First-principles data

Q: What does r2SCAN+rVV10 give for SrGa2Te4 (I422)?
A: The Kurtz–Perry effective second-harmonic generation coefficient dKP is 0.00 pm/V and the largest nonlinear optical coefficient d with fundamental and second harmonic polarised in the same direction is 0.00 pm/V.

Task: estimate the PBEsol+U result for SrCu2O3 (Cmmm) (remark: without LO-TO splitting).
Answer: highest Γ-point phonon frequency 590 cm^-1